Simulation summary

Crystal; Symmetry; Case; Theory; Remark; Result
gas-phase dissociative electron attachment e⁻ + InH(NEtMe) → InH⁻ + NEtMe; -; -; B2GP-PLYP-D3(BJ)//ωB97X-D3(BJ); not checked against measurements; thermochemical onset at 0 K 0.87 eV
RuO adsorbed on the Ru(0001) surface precovered with 3.9 × 10^14 O atoms/cm²; -; cell cross-section 1.02 nm^2; rev-vdW-DF2; -; "Bader charge on the adsorbate (net) -0.05 e; work-function difference between the surface with and without the adsorbate 0.68 eV; highest unscaled harmonic adsorbate frequency ω_max 911 cm^-1"
aluminum nitride; -; Si incorporated on the Al sublattice next to B incorporated on the Al sublattice, energetically preferred configuration in each charge state; HSE; not checked against measurements; "V_rel (q = 0) -7.7 Å³; slope of the defect formation energy versus biaxial strain in the (001) plane (tensile positive) for charge state 0 131 meV/%; dE_f/dε for uniaxial stress ∥ [100] (ε > 0 in tension, q = 0, min. over orientations) -7 meV/%; maximum ∂E_form/∂ε over orientations, uniaxial tension along [100] with lateral relaxation, charge state 0 126 meV/%"
4-atom Ti cluster on the Al(111) surface; -; most stable configuration found, no reaction with the surface; RPBE; the same calculation in r2SCAN+rVV10 missed its lab check; "energy released per atom when isolated adatoms aggregate into the cluster (positive if exothermic) 0.93 eV; E_detach (one atom to an isolated adatom) 1.04 eV; formation energy per atom with respect to bulk metal 0.91 eV; cluster binding energy per atom with respect to atoms in vacuum (> 0 if bound) 3.90 eV"
the aqueous half-reaction [SnF2(H2O)4]²⁺ + 2 e⁻ ⇌ [SnF2(H2O)] + 3 H2O; -; -; LC-ωPBE-D3(BJ)/SMD//B3LYP-D4 with no outer waters and a literature proton hydration energy; "the same calculation in ωB97M-V/SMD missed its lab check; the method's mean absolute error on like measurements is 0.44 V"; standard potential E° vs. SHE 0.68 V
substitutional Mn on the W site with an adjacent H adatom in freestanding single-layer 2H-WS2; -; -; dielectric-dependent range-separated hybrid r2SCAN; such values missed their lab check; "(1+/0) donor level above the valence band 0.88 eV; (1+/0) donor level below the conduction band 2.05 eV; (+1/0) charge transition level relative to the vacuum level -5.55 eV; (0/1−) acceptor level above the valence band 1.90 eV; (0/1−) acceptor level below the conduction band 1.03 eV; (0/-1) charge transition level relative to the vacuum level -4.53 eV"
bare Mo(110) surface; -; reaction aniline → NHPh* + H* (dissociative adsorption), periodic surface cell, 1.12 nm²; RPBE//r2SCAN+rVV10; not checked against measurements; "adsorption energy before reaction, E(adsorbed) − E(separated) -1.28 eV; reaction energy ΔE, separated reactants → product -1.29 eV; product energy referenced to the separated reactants, at the energetically preferred site found -1.67 eV"
wurtzite GaN alloyed with Sc at 33.3% of the cation sites; -; 0 GPa, Ga32Sc16N48 quasirandom supercell, single configuration; GGA-PBEsol; not checked against measurements; "static dielectric constant in the c-plane, strain-clamped 11.26; static dielectric tensor component ε33 at fixed strain 13.89"
gas-phase oxidative addition Rh(C2H4)Cp + H2 → RhH2(C2H4)Cp; -; -; r2SCAN-D4//ωB97X-D3(BJ); the same calculation in ωB97M-V missed its lab check on transition metals' reaction enthalpies; ΔrH(298 K) -129.0 kJ mol⁻¹
gaseous GaCpMe; -; name: (cyclopentadienyl)(methyl)gallium; ωB97X-D3(BJ); -; "shortest central atom–ligand distance d(Ga–C) 2.034 angstrom; longest Ga–C distance from the central atom to a ligand 2.607 angstrom; C–Ga–Cp(centroid) 133 °"
bare α-Al2O3(0001); -; O atom (bonded to C, and to Al of the surface) of intact adsorbed CF3COOH, coverage 0.73 per nm²; HSE06 ΔSCF on r2SCAN+rVV10 geometries; "its lab check passed, but had no case like this; at best metastable, as a reacted form is lower; a bond of the surface opens"; "O 1s binding energy (referenced to the vacuum level of the adsorbate-free surface, calibrated to one measured line) 536.52 eV; XPS chemical shift of O 1s from the substrate component 1.28 eV"
Al7BN8; Cm, monoclinic; interstitial As atom, alloy with an ordered atomic arrangement; G0W0@r2SCAN + r2SCAN relaxation energies; "a lower state may be missing; a charge may not be stable; the carriers may be the host's own; the host's gap may be too narrow; not converged with the cell's size; not checked against measurements"; (2−/3−) triple acceptor level above the valence band 5.24 eV
amorphous TiO2; -; one H2 molecule, at one cell's lowest site, centred 2.33 Å from the nearest atom of the undisturbed glass, closest contact H to O 2.35 Å; r2SCAN on r2SCAN+rVV10 geometries; "not checked against measurements; a learned potential made the glass"; insertion energy (from the gas phase, negative when bound) 0.32 eV
hydroxylated m-ZrO2(-111), bridging OH coverage 4.5 nm⁻²; -; "reaction C4H9O2* + H* → C4H10O2 at a full inhibitor layer of butanal (bound by butanal + H* → C4H9O*; 3.0 per nm²), simulation cell cross-section 1.33 nm²"; ωB97M-V//r2SCAN+rVV10; "r2SCAN+rVV10 missed its lab check on layers' densities and losses; the reference surface relaxed to a lower form"; "activation energy Ea 1.14 eV; reaction energy ΔE, products in the adsorbed state 0.86 eV; reaction energy to the separated products 2.76 eV; E_des of the gaseous product 1.91 eV"
reaction Ir(O)H(g) + e⁻ → IrO(g) + H⁻(g); -; -; B2GP-PLYP-D3(BJ)//ωB97X-D3(BJ); "not checked against measurements; a ground state's spin is unsure"; thermochemical onset at 0 K 2.49 eV
the reaction Ta(CH2)(CH3)2Cl2* → Ta(CH3)2Cl2* + CH2* on Al-terminated Al3Ta(110); -; -; harmonic transition-state theory on r2SCAN+rVV10//rev-vdW-DF2; the same calculation in rev-vdW-DF2 missed its lab check on barriers; "log10(k1/s⁻¹), forward step, T = 200 °C 6.6; log10(k1/s⁻¹), forward step, T = 300 °C 7.5; log10(k1/s⁻¹), forward step, T = 400 °C 8.2; lg(k_rev/s⁻¹) at 300 °C, site-normalised, unit coverages 3.6"